First-principles data

With r2SCAN meta-GGA, we obtain for Ni2PdPtSn2 in P4mm an E_f of -0.27 eV atom⁻¹.

With r2SCAN meta-GGA, we obtain for Ba2ScHO3 in P4/nmm an E_f of -2.81 eV atom⁻¹.

With r2SCAN+rVV10, we obtain for K3GaCl6 in Cmc21 an E_f of -1.91 eV atom⁻¹.

Calculations on KLi2Br3 in Immm with r2SCAN+rVV10 yield an E_f of -1.80 eV atom⁻¹.

Calculations on AcPaPt2Ge2 in P-3m1 with r2SCAN meta-GGA yield an E_f of -1.08 eV atom⁻¹.

With r2SCAN+U, we obtain for Zn2NpO2(PO4)2 in C2/m an E_f of -2.46 eV atom⁻¹.

Calculations on niobium subcarbide (Nb2C) in Pbcn with r2SCAN meta-GGA yield an E_f of -0.57 eV atom⁻¹. As measured, Nb2C (phase not stated) has a formation enthalpy of -190 kJ/mol (298 K).

With r2SCAN meta-GGA, we obtain for NaLi2YCl6 in R3 an E_f of -2.30 eV atom⁻¹.

Calculations on Ba8P3NBr4 in R-3m with r2SCAN+rVV10 yield an E_f of -1.73 eV atom⁻¹.

With r2SCAN meta-GGA, we obtain for Pd3AgB in Amm2 an E_f of -0.16 eV atom⁻¹.

Calculations on NiCu6Zn12 in R-3 with r2SCAN meta-GGA yield an E_f of -0.11 eV atom⁻¹.

Calculations on La2Sc2O5 in Imma with r2SCAN meta-GGA yield an E_f of -3.46 eV atom⁻¹.

With r2SCAN+U+rVV10, we obtain for NaNiAl3Cl12 in P21/c an E_f of -1.67 eV atom⁻¹.

Calculations on C36H30Cl6Te3 in R-3 with r2SCAN+rVV10 yield an E_f of -0.04 eV atom⁻¹.

Calculations on ordered ScSb0.75P0.25 in Cmmm with r2SCAN meta-GGA yield an E_f of -1.22 eV atom⁻¹.

With r2SCAN meta-GGA, we obtain for Ca3PdN in Pm-3m an E_f of -0.75 eV atom⁻¹.

With r2SCAN+U+rVV10, we obtain for BaCa2MnCl8 in P2/m an E_f of -2.45 eV atom⁻¹.

With r2SCAN+rVV10, we obtain for ordered Ba3GaI1.5Br0.5 in C2/m an E_f of -1.28 eV atom⁻¹.

With r2SCAN+rVV10, we obtain for C6H6N10O8 in P-1 an E_f of -0.11 eV atom⁻¹.

With r2SCAN meta-GGA, we obtain for LaVON2 in P1 an E_f of -2.01 eV atom⁻¹.

With r2SCAN meta-GGA, we obtain for HfTa2P in Cmcm an E_f of -0.80 eV atom⁻¹.

With r2SCAN+rVV10, we obtain for Rb4Ce3SbSe8 in R-3m an E_f of -1.70 eV atom⁻¹.

With r2SCAN+U+rVV10, we obtain for CuRh2F11 in Iba2 an E_f of -1.60 eV atom⁻¹.

Calculations on BaSr14La in P4/mmm with r2SCAN meta-GGA yield an E_f of 0.03 eV atom⁻¹.

With r2SCAN meta-GGA, we obtain for Na3Mn2ThSe6 in C2/m an E_f of -1.35 eV atom⁻¹.

With r2SCAN+rVV10, we obtain for C9H13NO6S in P21 an E_f of -0.52 eV atom⁻¹.

Calculations on InPS4 in P-1 with r2SCAN+rVV10 yield an E_f of -0.46 eV atom⁻¹.

Calculations on Hf4RhAg in P4/mmm with r2SCAN meta-GGA yield an E_f of -0.38 eV atom⁻¹.

Calculations on MgMnAu2 in Fm-3m with r2SCAN meta-GGA yield an E_f of -0.46 eV atom⁻¹.

With r2SCAN+rVV10, we obtain for Pd(AsF6)Cl in P1 an E_f of -1.81 eV atom⁻¹.

Calculations on Cu2NpBr6 in P21/c with r2SCAN+rVV10 yield an E_f of -1.08 eV atom⁻¹.

With r2SCAN meta-GGA, we obtain for ScMgAg4 in C2/m an E_f of -0.19 eV atom⁻¹.